CsCrSbO6 (space group P21/m) / r2SCAN / net magnetic moment: 0.00 μB/atom
o-MAX ScMo2AlC2 / r2SCAN / net magnetic moment: 0.00 μB/atom
rock-salt LaP (space group Fm-3m) / r2SCAN / net magnetic moment: 0.00 μB/atom
orthorhombic Cs1 Nb1 O9 W2 (space group Cmm2) / HSE06 / net magnetic moment: 0.00 μB/atom